## CsB4O6 (space group Pbam)
DFT (r2SCAN) results
net moment: 0.00 μB/atom

## BaCa3N2F2 (space group P2/c, #13)
hybrid DFT (HSE06) results
net moment: 0.00 μB/atom

## La3Pd4H12 (space group Im-3m)
DFT (r2SCAN) results
net moment: 0.00 μB/atom

## HfWC (space group P3m1, #156)
DFT (r2SCAN) results
net moment: 0.00 μB/atom

## Nb3Cu2Pb2 (space group I4/mmm, #139)
DFT (r2SCAN) results
net moment: 0.00 μB/atom

## Cu2HgGeTe2S2 (space group Fmm2, #42)
DFT (r2SCAN) results
net moment: 0.00 μB/atom

## Ni2GeP (space group Pbca)
DFT (r2SCAN) results
net moment: 0.00 μB/atom

## Ti4BN2 (space group Cmcm)
r2SCAN+rVV10 results
net moment: 0.00 μB/atom

## Ba4Sc2Si2O11 (space group R-3m)
hybrid DFT (HSE06) results
net moment: 0.00 μB/atom

## Ca4LaIr2ICl (space group I4/mcm, #140)
DFT (r2SCAN) results
net moment: 0.00 μB/atom

## CdAl4O7 (space group C2/c, #15)
DFT (r2SCAN) results
net moment: 0.00 μB/atom

## ZnTiN2 (space group Pm, #6)
r2SCAN+rVV10 results
net moment: 0.00 μB/atom

## LiBaZnInF6 (space group F-43m, #216)
DFT (r2SCAN) results
net moment: 0.00 μB/atom

## Ta2W6CoAl (space group Pmma, #51)
DFT (r2SCAN) results
net moment: 0.00 μB/atom

## NaHg2 (space group P6/mmm, #191)
DFT (r2SCAN) results
net moment: 0.00 μB/atom

## K2HfGeO5 (space group P4/nmm, #129)
DFT (r2SCAN) results
net moment: 0.00 μB/atom

## MoBe31C16 (space group I-43m)
DFT (r2SCAN) results
net moment: 0.00 μB/atom

## Sr4Sn12GeO15 (space group P3, #143)
hybrid DFT (HSE06) results
net moment: 0.00 μB/atom

## CoBe3Zn2 (space group R-3m, #166)
DFT (r2SCAN) results
net moment: 0.00 μB/atom

## Sr9In2As6Te3 (space group C2/m, #12)
r2SCAN+rVV10 results
net moment: 0.00 μB/atom

## Cd4TiO2F8 (space group P4/nmm, #129)
HSE06+D3 results
net moment: 0.00 μB/atom

## Ba4Ni3V(P2O7)4 (space group P1, #1)
r2SCAN+U results
remark: the magnetic order is undecided
net moment: 0.11 μB/atom

## Fe15Pd44C (space group P4/m, #83)
DFT (r2SCAN) results
net moment: 1.10 μB/atom

## Lu2AcS4 (space group Cmcm)
DFT (r2SCAN) results
net moment: 0.00 μB/atom